Calculated properties

amorphous HfO₂ film on amorphous InGaZnO₄, Hf atom (bonded to 6 O at 1.98 to 2.29 Å; 2.3 Å from the defect's centre; 0.5 Å into the amorphous HfO2 from the interface) at an O vacancy (charge +2; 0.9 Å into the amorphous InGaZnO4 from the interface) in a stack by HSE06 ΔSCF (remark: atoms' shifts narrowly missed their lab check; one small model of the interface; includes a wider rearrangement of the stack; the frozen core made Hf's shifts 21% too large in test molecules) => Hf 4f chemical shift relative to the same atom in the absence of the defect 0.53 eV
monoclinic HfO₂, Y-on-Hf substitution neighboring a F-on-O substitution, charge 0, on the O site with 3 Hf at 2.04 to 2.14 Å, atom: Hf with 6 O at 2.04 to 2.22 Å and 1 F at 2.11 Å, 2.1 Å from the defect by PBEsol ΔSCF on r2SCAN geometries (remark: such values missed their lab check, which had only other elements; the frozen core may make Hf's shifts 10 to 20% too large) => Hf 4f core-level shift relative to the perfect crystal 0.27 eV
amorphous HfO2 on amorphous In3GaZn2O8, Hf atom (bonded to 6 O at 1.98 to 2.28 Å; 3.0 Å from the defect's centre; 1.7 Å into the amorphous HfO2 from the interface) at N on O's site with added H (charge +6; 1.2 Å into the amorphous In3GaZn2O8 from the interface) in a stack by PBEsol ΔSCF on HSE06 geometries (remark: atoms' shifts narrowly missed their lab check; one small model of the interface; includes a wider rearrangement of the stack; atoms move off their sites; the frozen core made Hf's shifts 21% too large in test molecules) => Hf 4f chemical shift relative to the same atom in the absence of the defect 1.32 eV, initial-state component of the Hf 4f CLS vs. the same atom in the defect-free cell 1.31 eV, final-state relaxation contribution to the Hf 4f BE shift vs. the same atom with no defect 0.01 eV
monoclinic HfO₂(010) sandwiched between W(110) electrodes, Hf atom (bonded to 5 O at 2.08 to 2.17 Å and 1 W at 3.18 Å; 4.3 Å from the defect's centre; 3.0 Å into the monoclinic HfO2(010) from the electrode's outer plane) at C on O's site (1.4 Å outside the electrode's outer plane) in a stack by PBEsol ΔSCF on r2SCAN geometries (remark: atoms' shifts narrowly missed their lab check; one small model of the interface; atoms move off their sites; without the defect, a final state screened by an electron from the metal, up to 1 eV under the poorly screened one; a final state screened by an electron from the metal, up to 1 eV under the poorly screened one; the frozen core made Hf's shifts 21% too large in test molecules) => Hf 4f chemical shift relative to the same atom in the absence of the defect 0.00 eV, initial-state component of the Hf 4f CLS vs. the same atom in the defect-free cell 0.37 eV, final-state relaxation contribution to the Hf 4f BE shift vs. the same atom with no defect -0.37 eV
amorphous HfO₂ film on amorphous SiO₂, Hf atom (bonded to 7 O at 1.96 to 2.40 Å; bonded to the added O; 0.1 Å into the amorphous SiO2 from the interface) at interstitial O (charge -2; 1.4 Å into the amorphous SiO2 from the interface) in a stack by HSE06 ΔSCF (remark: atoms' shifts narrowly missed their lab check; one small model of the interface; includes a wider rearrangement of the stack; the frozen core made Hf's shifts 21% too large in test molecules) => Hf 4f chemical shift relative to the same atom in the absence of the defect -0.62 eV
amorphous HfO₂ film on amorphous In₂O₃, Hf atom (bonded to 5 O at 2.03 to 2.37 Å and 1 N at 2.12 Å; bonded to the added N; 0.5 Å into the amorphous HfO2 from the interface) at an O vacancy with added N (charge -1; at the interface) in a stack by r2SCAN ΔSCF on HSE06 geometries (remark: atoms' shifts narrowly missed their lab check; one small model of the interface; the frozen core made Hf's shifts 21% too large in test molecules) => Hf 4f chemical shift relative to the same atom in the absence of the defect -0.64 eV
amorphous HfO₂ film on amorphous Al₂O₃, Hf atom (bonded to 7 O at 1.99 to 2.43 Å; 2.7 Å from the defect's centre; 1.0 Å into the amorphous HfO2 from the interface) at interstitial H (charge +1; 0.7 Å into the amorphous HfO2 from the interface) in a stack by HSE06 ΔSCF (remark: atoms' shifts narrowly missed their lab check; one small model of the interface; includes a wider rearrangement of the stack; the frozen core made Hf's shifts 21% too large in test molecules) => Hf 4f chemical shift relative to the same atom in the absence of the defect 0.28 eV
ZrHfO₄ (Pc), Y-on-Hf substitution neighboring a F-on-O substitution, polar orthorhombic phase, Hf and Zr in alternate (001) planes, charge 0, on the O site with 2 Hf at 2.04 to 2.13 Å and 1 Zr at 2.17 Å, atom: Hf with 6 O at 2.03 to 2.22 Å and 1 F at 2.22 Å, 2.2 Å from the defect by PBEsol ΔSCF on r2SCAN geometries (remark: such values missed their lab check, which had only other elements; the frozen core may make Hf's shifts 10 to 20% too large) => Hf 4f core-level shift relative to the perfect crystal 0.19 eV
monoclinic HfO₂(010) sandwiched between Mo(110) electrodes with 5.6 additional O atoms/nm², Hf atom (bonded to 7 O at 1.97 to 2.34 Å; bonded to the added O; 2.8 Å into the monoclinic HfO2(010) from the electrode's outer plane) at interstitial O (3.8 Å into the monoclinic HfO2(010) from the electrode's outer plane) in a stack by PBEsol ΔSCF on r2SCAN geometries (remark: atoms' shifts narrowly missed their lab check; one small model of the interface; includes a wider rearrangement of the stack; atoms move off their sites; without the defect, a final state screened by an electron from the metal, up to 1 eV under the poorly screened one; a final state screened by an electron from the metal, up to 1 eV under the poorly screened one; the frozen core made Hf's shifts 21% too large in test molecules) => Hf 4f chemical shift relative to the same atom in the absence of the defect 0.05 eV, initial-state component of the Hf 4f CLS vs. the same atom in the defect-free cell -0.13 eV, final-state relaxation contribution to the Hf 4f BE shift vs. the same atom with no defect 0.18 eV
HfO₂/SiO₂ dielectric stack on the (001) surface of Si₀.₇₅Ge₀.₂₅ constrained in plane to the Si lattice constant, Hf atom (bonded to 6 O at 1.92 to 2.32 Å; 0.2 Å into the amorphous SiO2 from the SiO2/HfO2 interface nearest the channel's upper face) in a stack by PBEsol ΔSCF on HSE06 geometries (remark: atoms' shifts narrowly missed their lab check; one small model of the interface; the alloy is an ordered stand-in; a final state kept from drawing electrons into an empty level; the frozen core made Hf's shifts 21% too large in test molecules; includes this model's interface dipole) => Hf 4f binding energy shift relative to the average inside the amorphous HfO₂ 0.07 eV, initial-state Hf 4f CLS (vs. a-HfO₂ interior average) -0.20 eV, final-state screening component of the Hf 4f XPS shift from the mean line in the bulk-like region of the amorphous HfO₂ 0.27 eV
HfO₂ on Si(001) with an interfacial SiO₂ layer, Hf atom (bonded to 7 O at 2.01 to 2.39 Å; 2.3 Å from the defect's centre; 2.0 Å into the amorphous HfO2 from the SiO2/HfO2 interface nearest the channel's upper face) at an O vacancy (charge +2; 3.5 Å into the amorphous HfO2 from the SiO2/HfO2 interface nearest the channel's upper face) in a stack by HSE06 ΔSCF (remark: atoms' shifts narrowly missed their lab check; one small model of the interface; atoms move off their sites; the defect has rebonded away from its first site; a final state kept from drawing electrons into an empty level; the frozen core made Hf's shifts 21% too large in test molecules) => Hf 4f chemical shift from the average binding energy in the bulk-like region of the amorphous HfO₂ in the absence of the defect 0.59 eV
Hf₀.₅Zr₀.₅O₂ (orthorhombic, (100) orientation) on SiO₂ (amorphous), Hf atom (bonded to 6 O at 1.93 to 2.57 Å; 4.6 Å from the defect's centre; 1.4 Å into the orthorhombic Hf0.5Zr0.5O2 from the interface) at an O vacancy with added H (charge +3; 1.4 Å into the amorphous SiO2 from the interface) in a stack by HSE06 ΔSCF (remark: atoms' shifts narrowly missed their lab check; one small model of the interface; the alloy is an ordered stand-in; includes a wider rearrangement of the stack; atoms move off their sites; the passivant doesn't stay bonded at the defect; the frozen core made Hf's shifts 21% too large in test molecules) => ΔEB(Hf 4f) relative to the mean defect-free o-Hf₀.₅Zr₀.₅O₂ line 0.38 eV